DFT results

crystal & symmetry & system & method & remark & result \\
\hline
cubic LiBa$_2$RuO$_6$ & Fm$\bar{3}$m, cubic & (110) facet, 8.5 Å thin film & r2SCAN & - & electron work function 5.10 eV \\
monoclinic La$_2$NiCuGe$_4$ & C2, monoclinic & - & r2SCAN+rVV10+SOC & - & N(E) within ~0.4 eV of E$_F$ 0.334 states/eV per atom \\
tetragonal Ti$_5$AlPb$_2$ & I4/mcm, tetragonal & (101) facet, 9.3 Å thin film & HISS & - & N(E) within ~0.2 eV of E$_F$ 0.604 states/eV per atom \\
rhombohedral Hf$_2$ZrVN$_4$ & R3m, rhombohedral & (11$\bar{2}$0) facet, 6.3 Å thin film & PET-MAD-S 1.6 (machine-learned potential) & - & specific surface energy 2.65 J m-2 \\
orthorhombic YRhGe & Pnma, orthorhombic & (110) facet, 5.4 Å thin film & PBEsol & - & N(E) within ~0.2 eV of E$_F$ 0.623 states/eV per atom \\
hexagonal MgHfPd$_2$ & P6$_3$/mmc, hexagonal & copper replacing palladium, 1 out of 16 & optB86b-vdW & doubtful: it includes the strain energy of another functional's geometry & energy of substitution 1.04 eV \\
tetragonal Hf$_4$CuZn$_3$ & P4/mmm, tetragonal & - & r2SCAN+D3(BJ) & - & cell volume per atom 17.1 Å³/atom \\
orthorhombic Be$_2$Cd$_3$SSe$_4$ & Imm2, orthorhombic & - & HSE06 & - & unit cell dimension a 3.970 Å; cell length b 20.44 Å; unit-cell edge length c 5.653 Å; ρ 5.091 g/cc; average nearest-neighbor distance 2.346 Å; mean interatomic distance between cadmium and its 4 nearest neighbouring atoms 2.598 Å \\
stannite Cu$_2$CdSnTe$_4$ & - & palladium replacing cadmium, 1 out of 4 & r2SCAN & - & unit cell dimension a 6.207 Å; unit-cell edge length c 12.34 Å; mean dopant–neighbour distance over the 4 closest atoms 2.638 Å; change in average atomic volume -1.810 % \\
hexagonal CaHSBr & P6$_3$mc, hexagonal & - & PET-OMAD-S (machine-learned potential) & - & cell volume per atom 24.5 Å³/atom \\
ThAsS & P4/nmm & neutral C interstitial, 24-atom cell, from the pure elements & r2SCAN & doubtful & E$_f$ 2.85 eV \\
trigonal MgCd$_2$Se$_2$Te & P3m1, trigonal & neutral tellurium self-interstitial, cell size N$_{atoms}$ = 24 & SOGGA & - & theoretical widest gap in the density of states around E$_F$ 0.877 eV; theoretical E$_{LUMO}$ − E$_{HOMO}$ 0.877 eV \\
rhombohedral Zr$_2$Ti$_2$C$_3$N & R$\bar{3}$m, rhombohedral & - & PBEsol & - & ΔE$_f$ -1.13 eV atom⁻¹ \\
tetragonal CaIr$_2$Zn$_4$ & I4/mmm, tetragonal & (101) facet, 12.3 Å thin film & r2SCAN+SOC & - & theoretical VBM–CBM gap 0.00 eV \\
triclinic AgCN$_4$H$_4$ & P$\bar{1}$, triclinic & neutral hydrogen vacancy (site 4 of 4), cell size N$_{atoms}$ = 40 & r2SCAN+D3(BJ) & doubtful: differences from other cells or methods may come from unequal k-meshes, smearings or other settings & maximum spin magnetic moment on a single atom 0.203 μB \\
monoclinic BeZnTe$_2$ & Cm, monoclinic & indium replacing zinc (site 2 of 2), 1 out of 8 & PBEsol & doubtful: it relaxed to a cell whose proportions differ from the given one's by over 8% & energy of substitution 1.50 eV \\